Relaxed structures from a DFT study of these cases:
- the reaction Zr(CF3COO)2* + F* + CF3COOH(g) → Zr(CF3COO)3* + HF(g) at a top Zr atom (originally bonded to 6 F; already out on the surface, 6.4 Å from its lattice site) on fluorinated monoclinic ZrO2(-111), with 18.0 F per nm²
- the reaction Zr(CF3COO)3* + F* → Zr vacancy + ZrF(CF3COO)3(g) at a top Zr atom (originally bonded to 6 F; already out on the surface, 6.4 Å from its lattice site) on fluorinated monoclinic ZrO2(-111), with 18.0 F per nm²
- the reaction Zr* + 4 F* → Zr vacancy + ZrF4(g) at a top Zr atom (originally bonded to 6 F; already out on the surface, 6.4 Å from its lattice site) on fluorinated monoclinic ZrO2(-111), with 18.0 F per nm²
- the reaction Zr* + 4 F* + 3 CF3COOH(g) → Zr vacancy + ZrF(CF3COO)3(g) + 3 HF(g) at a top Zr atom (originally bonded to 6 F; already out on the surface, 6.4 Å from its lattice site) on fluorinated monoclinic ZrO2(-111), with 18.0 F per nm²
- a top Zr atom (originally bonded to 6 F; already out on the surface, 6.4 Å from its lattice site) carrying 2 CF3COO (the surface has 2 F fewer) on fluorinated monoclinic ZrO2(-111), with 18.0 F per nm²
- a top Zr atom (originally bonded to 6 F; already out on the surface, 6.4 Å from its lattice site) carrying 3 CF3COO (the surface has 3 F fewer) on fluorinated monoclinic ZrO2(-111), with 18.0 F per nm²

They can include metastable forms and reference structures, such as a clean host or a free molecule. Learned potentials proposed many of the starting structures, and made any amorphous part.

A slab (C6F54O54Zr36), relaxed in r2SCAN+rVV10 with the first 48 atoms held:
150
Lattice="11.9703 0 0 -4.9808 11.1149 0 0 0 30" pbc="T T F"
F 9.416 1.998 6.005
F 3.769 5.708 6.004
F -1.879 9.416 6
F 6.556 1.361 6.582
F 0.907 5.067 6.582
F 7.224 8.771 6.582
F 2.499 2.951 6.812
F 8.819 6.657 6.812
F 3.168 10.36 6.813
F -0.054 2.424 6.918
F 6.268 6.127 6.92
F 0.618 9.832 6.919
F 1.662 0.015 7.116
F 7.983 3.722 7.116
F 2.332 7.427 7.116
F 10.669 0.321 7.457
F 5.018 4.027 7.457
F -0.633 7.733 7.457
Zr 9.733 2.516 7.792
Zr 4.082 6.221 7.793
Zr -1.568 9.925 7.79
O 4.276 0.652 7.855
O -1.375 4.358 7.854
O 4.945 8.062 7.856
Zr 6.382 0.217 8.083
Zr 0.73 3.923 8.081
Zr 7.05 7.628 8.082
Zr 3.832 2.529 8.253
Zr -1.818 6.235 8.253
Zr 4.502 9.94 8.254
F 8.421 0.907 8.529
F 2.77 4.612 8.528
F -2.88 8.319 8.529
Zr 0.496 0.382 8.725
Zr 6.815 4.087 8.724
Zr 1.165 7.793 8.724
F 1.828 2.098 8.913
F 8.149 5.802 8.914
F 2.499 9.507 8.915
O 5.924 2.207 8.965
O 0.273 5.912 8.964
O 6.593 9.617 8.966
O -0.662 2.122 9.224
O 5.658 5.827 9.225
O 0.008 9.533 9.225
O 8.57 3.279 9.473
O 2.92 6.984 9.473
O -2.73 10.69 9.473
O 3.838 2.947 10.214
O -1.8 6.653 10.205
O 4.523 10.395 10.197
O 6.661 0.229 10.521
O 7.318 7.65 10.514
O 1.015 3.942 10.554
O 0.222 0.299 10.827
O 6.544 4.004 10.84
O 0.902 7.707 10.849
Zr 5.545 2.025 11.136
Zr 6.22 9.432 11.133
Zr -0.107 5.736 11.157
O 4.251 0.456 11.306
Zr -0.275 2.357 11.283
O -1.389 4.154 11.337
Zr 6.032 6.074 11.341
O 4.906 7.88 11.294
Zr 0.391 9.78 11.354
Zr 2.963 7.255 11.528
Zr -2.684 10.94 11.525
O 9.746 1.75 11.619
Zr 8.609 3.574 11.554
O 4.05 5.441 11.561
O -1.566 9.135 11.568
Zr 8.446 0.159 11.763
Zr 2.808 3.848 11.812
Zr -2.872 7.564 11.771
O 8.081 5.636 12.041
O 1.78 1.874 12.076
O 2.463 9.327 12.071
O 7.309 1.949 12.333
O -3.99 9.369 12.343
O 1.664 5.685 12.395
O 4.557 2.945 12.732
O -1.175 6.615 12.705
O 5.16 10.325 12.688
F -0.16 2.669 13.369
O 6 6.358 13.4
O 0.473 10.123 13.433
O 8.717 3.755 13.649
O -2.29 11.065 13.621
O 3.261 7.45 13.66
O 2.425 3.715 13.931
O -3.254 7.419 13.906
O 8.117 0.041 13.974
Zr 1.511 1.656 14.191
Zr 7.695 5.484 14.176
F 0.758 7.565 14.212
Zr 2.181 9.239 14.182
O 0.194 0.106 14.289
Zr 7.756 2.157 14.524
F 0.005 5.214 14.554
Zr 2.023 5.722 14.58
F 6.22 8.831 14.578
Zr -3.564 9.446 14.62
F 5.71 1.383 14.688
F 9.857 1.724 14.692
Zr -1.29 6.93 14.727
Zr 5.237 10.858 14.672
Zr 4.546 3.425 14.759
O 6.502 3.827 14.752
O 4.048 5.343 15.035
O -1.512 8.919 15.002
F 3.377 1.731 15.184
Zr 4.879 7.178 15.195
Zr -0.693 10.78 15.161
F 3.985 9.271 15.399
F 9.333 5.604 15.526
F 6.702 6.3 15.803
F 1.121 9.775 15.827
F 0.828 2.393 15.917
F 2.546 7.242 15.925
F -2.785 10.916 15.965
F 7.998 8.675 16.32
F 7.861 1.766 16.386
F 1.714 4.751 16.391
O -0.39 6.84 16.627
O 5.751 11.108 16.665
F 4.569 0.296 16.944
O 4.454 3.264 16.869
F -1.191 3.794 17.052
F 4.923 7.498 17.054
C 11.14 0.367 17.814
Zr 0.547 3.513 17.78
C 0.012 6.706 17.818
C 3.84 2.803 17.869
O 2.61 2.752 18.022
O -0.216 1.392 18.092
F -0.821 8.89 18.221
O 0.373 5.664 18.372
F 1.311 8.55 18.472
C 0.096 8.015 18.645
F 5.96 2.088 18.696
F 6.626 9.413 18.832
F 4.558 10.078 18.845
C 5.828 10.479 18.952
C 4.712 2.344 19.065
F 4.192 1.275 19.652
F 0.416 3.43 19.657
F -0.093 7.783 19.935
F 4.728 3.356 19.952
F 6.012 11.027 20.143

A slab (C6F54O54Zr36), relaxed in r2SCAN+rVV10 with the first 48 atoms held:
150
Lattice="11.9703 0 0 -4.9808 11.1149 0 0 0 30" pbc="T T F"
F 9.416 1.998 6.005
F 3.769 5.708 6.004
F -1.879 9.416 6
F 6.556 1.361 6.582
F 0.907 5.067 6.582
F 7.224 8.771 6.582
F 2.499 2.951 6.812
F 8.819 6.657 6.812
F 3.168 10.36 6.813
F -0.054 2.424 6.918
F 6.268 6.127 6.92
F 0.618 9.832 6.919
F 1.662 0.015 7.116
F 7.983 3.722 7.116
F 2.332 7.427 7.116
F 10.669 0.321 7.457
F 5.018 4.027 7.457
F -0.633 7.733 7.457
Zr 9.733 2.516 7.792
Zr 4.082 6.221 7.793
Zr -1.568 9.925 7.79
O 4.276 0.652 7.855
O -1.375 4.358 7.854
O 4.945 8.062 7.856
Zr 6.382 0.217 8.083
Zr 0.73 3.923 8.081
Zr 7.05 7.628 8.082
Zr 3.832 2.529 8.253
Zr -1.818 6.235 8.253
Zr 4.502 9.94 8.254
F 8.421 0.907 8.529
F 2.77 4.612 8.528
F -2.88 8.319 8.529
Zr 0.496 0.382 8.725
Zr 6.815 4.087 8.724
Zr 1.165 7.793 8.724
F 1.828 2.098 8.913
F 8.149 5.802 8.914
F 2.499 9.507 8.915
O 5.924 2.207 8.965
O 0.273 5.912 8.964
O 6.593 9.617 8.966
O -0.662 2.122 9.224
O 5.658 5.827 9.225
O 0.008 9.533 9.225
O 8.57 3.279 9.473
O 2.92 6.984 9.473
O -2.73 10.69 9.473
O 3.829 2.965 10.222
O -1.802 6.643 10.197
O 4.528 10.399 10.198
O 6.641 0.25 10.508
O 1.007 3.904 10.532
O 7.341 7.652 10.516
O 0.227 0.295 10.834
O 6.549 4.005 10.833
O 0.89 7.712 10.834
Zr 5.523 2.043 11.137
Zr -0.063 5.711 11.131
Zr 6.215 9.425 11.132
O 4.923 7.867 11.232
O 4.238 0.469 11.327
Zr -0.26 2.346 11.297
Zr 6.027 6.067 11.312
Zr 0.381 9.787 11.343
O -1.376 4.143 11.372
Zr 8.624 3.55 11.537
Zr 2.945 7.231 11.521
O 9.734 1.734 11.603
O 4.085 5.435 11.572
O -1.58 9.15 11.572
Zr -2.694 10.971 11.552
Zr 8.425 0.165 11.744
Zr -2.862 7.575 11.742
Zr 2.783 3.866 11.864
O 2.429 9.355 12.019
O 1.768 1.889 12.122
O 8.092 5.612 12.05
O 7.293 1.964 12.325
O 1.7 5.666 12.279
O -3.987 9.375 12.369
O -1.148 6.637 12.654
O 5.151 10.306 12.699
O 4.522 2.944 12.756
F -0.267 2.494 13.397
O 6.022 6.362 13.401
O 0.457 10.114 13.435
O 3.461 7.658 13.541
O 8.778 3.703 13.666
O -2.302 11.031 13.694
O -3.22 7.409 13.881
O 8.115 0.074 13.954
O 2.364 3.679 14.04
Zr 7.775 5.446 14.131
F 0.896 7.511 14.07
Zr 2.195 9.252 14.131
O 0.206 0.025 14.335
Zr 1.466 1.671 14.323
F -0.003 5.033 14.311
Zr 7.752 2.154 14.528
O 6.483 3.864 14.605
Zr -1.158 6.905 14.619
F 6.276 8.774 14.556
Zr -3.538 9.404 14.597
F 5.691 1.375 14.71
Zr 5.263 10.814 14.664
Zr 4.524 3.394 14.774
Zr 4.814 7.138 14.922
F 9.804 1.639 14.997
O 3.998 5.322 14.995
Zr 1.824 5.49 15.133
O -1.473 8.847 15.052
Zr -0.685 10.743 15.198
F 3.365 1.72 15.353
F -2.496 5.578 15.442
F 3.974 9.298 15.388
F 6.804 6.358 15.775
F 1.163 9.729 15.81
F 0.682 2.283 15.941
F 2.7 7.238 15.868
F -2.808 10.747 16.039
F 0.151 6.523 16.182
F 7.663 2.102 16.435
F 8.019 8.404 16.387
F 1.969 4.537 16.733
O 5.887 10.557 16.673
O 4.914 3.374 16.881
F 5.13 7.72 16.911
F 4.575 0.111 17.005
O 5.705 5.284 17.713
C 5.466 4.068 17.778
O 8.441 5.701 17.945
Zr 6.877 7.21 17.943
C 6.289 10.412 17.859
F 10.617 1.56 18.19
F -1.004 4.874 18.302
O 6.635 9.36 18.414
C -2.739 6.453 18.598
C 11.379 0.596 18.702
F 0.683 0.998 18.691
O -3.063 7.632 18.862
F 5.825 2.023 18.952
C 5.802 3.336 19.102
C -1.402 5.868 19.094
F -0.463 6.808 19.126
F 6.987 3.745 19.565
F 6.277 7.029 19.705
F 11.007 0.373 19.959
F 4.863 3.658 20.003
F -1.579 5.389 20.33

A slab (C6F54O54Zr36), relaxed in r2SCAN+rVV10 with the first 48 atoms held:
150
Lattice="11.9703 0 0 -4.9808 11.1149 0 0 0 30" pbc="T T F"
F 9.416 1.998 6.005
F 3.769 5.708 6.004
F -1.879 9.416 6
F 6.556 1.361 6.582
F 0.907 5.067 6.582
F 7.224 8.771 6.582
F 2.499 2.951 6.812
F 8.819 6.657 6.812
F 3.168 10.36 6.813
F -0.054 2.424 6.918
F 6.268 6.127 6.92
F 0.618 9.832 6.919
F 1.662 0.015 7.116
F 7.983 3.722 7.116
F 2.332 7.427 7.116
F 10.669 0.321 7.457
F 5.018 4.027 7.457
F -0.633 7.733 7.457
Zr 9.733 2.516 7.792
Zr 4.082 6.221 7.793
Zr -1.568 9.925 7.79
O 4.276 0.652 7.855
O -1.375 4.358 7.854
O 4.945 8.062 7.856
Zr 6.382 0.217 8.083
Zr 0.73 3.923 8.081
Zr 7.05 7.628 8.082
Zr 3.832 2.529 8.253
Zr -1.818 6.235 8.253
Zr 4.502 9.94 8.254
F 8.421 0.907 8.529
F 2.77 4.612 8.528
F -2.88 8.319 8.529
Zr 0.496 0.382 8.725
Zr 6.815 4.087 8.724
Zr 1.165 7.793 8.724
F 1.828 2.098 8.913
F 8.149 5.802 8.914
F 2.499 9.507 8.915
O 5.924 2.207 8.965
O 0.273 5.912 8.964
O 6.593 9.617 8.966
O -0.662 2.122 9.224
O 5.658 5.827 9.225
O 0.008 9.533 9.225
O 8.57 3.279 9.473
O 2.92 6.984 9.473
O -2.73 10.69 9.473
O 3.829 2.964 10.224
O -1.801 6.644 10.2
O 4.528 10.398 10.197
O 6.639 0.252 10.503
O 1.008 3.907 10.538
O 7.344 7.654 10.52
O 0.228 0.294 10.833
O 6.548 4.004 10.833
O 0.889 7.711 10.834
Zr 5.523 2.044 11.138
Zr -0.065 5.714 11.14
Zr 6.215 9.424 11.132
O 4.923 7.869 11.23
O 4.238 0.47 11.328
Zr -0.259 2.346 11.299
Zr 6.03 6.067 11.309
Zr 0.38 9.788 11.343
O -1.374 4.141 11.371
Zr 8.626 3.546 11.534
Zr 2.944 7.231 11.518
Zr -2.693 10.974 11.55
O 9.734 1.732 11.599
O 4.085 5.435 11.57
O -1.58 9.151 11.576
Zr 8.424 0.162 11.742
Zr -2.858 7.573 11.751
Zr 2.784 3.867 11.868
O 8.1 5.607 12.044
O 2.423 9.359 12.016
O 1.767 1.888 12.121
O 7.291 1.957 12.323
O 1.701 5.669 12.288
O -3.983 9.378 12.373
O -1.155 6.634 12.67
O 5.152 10.314 12.696
O 4.523 2.946 12.77
F -0.267 2.483 13.4
O 6.033 6.363 13.385
O 0.453 10.118 13.438
O 3.451 7.666 13.528
O 8.786 3.686 13.655
O -2.298 11.043 13.695
O -3.229 7.405 13.895
O 8.114 0.07 13.955
O 2.362 3.67 14.035
Zr 7.783 5.436 14.121
F 0.878 7.517 14.072
Zr 2.187 9.247 14.133
O 0.204 0.026 14.35
Zr 1.472 1.674 14.33
F -0.004 5.026 14.302
Zr 7.758 2.147 14.519
F 6.265 8.775 14.521
O 6.488 3.854 14.565
Zr -1.168 6.893 14.646
Zr -3.538 9.41 14.585
F 5.693 1.374 14.73
Zr 5.261 10.806 14.664
Zr 4.535 3.401 14.782
Zr 4.819 7.141 14.89
F 9.801 1.629 15.014
O 3.998 5.325 14.961
Zr 1.823 5.489 15.117
O -1.483 8.845 15.058
Zr -0.689 10.74 15.2
F 3.373 1.739 15.382
F 9.477 5.527 15.413
F 3.972 9.293 15.386
F 6.796 6.319 15.766
F 2.69 7.24 15.843
F 1.16 9.731 15.813
F 0.68 2.276 15.948
F -2.802 10.759 16.034
F 0.165 6.494 16.183
F 7.658 2.145 16.431
F 7.924 8.488 16.379
F 2.013 4.515 16.704
O 5.866 10.531 16.693
O 5.05 3.529 16.887
F 5.126 7.642 16.864
F 4.565 0.097 17.013
C 5.71 4.027 17.827
F 8.652 6.434 17.784
O 6.096 5.21 17.939
Zr 6.926 7.214 17.91
C 6.281 10.393 17.871
F 10.56 1.521 18.227
O 6.665 9.347 18.422
C 11.339 0.568 18.73
F 0.635 0.995 18.732
F 5.729 1.857 18.825
C 6.072 3.116 19.028
F 7.384 3.187 19.265
O 5.304 7.255 19.526
F 10.967 0.317 19.982
O 7.429 7.162 20.027
F 5.424 3.577 20.112
C 6.213 7.215 20.383
C 5.884 7.268 21.885
F 4.609 6.967 22.104
F 6.117 8.511 22.328
F 6.655 6.42 22.563
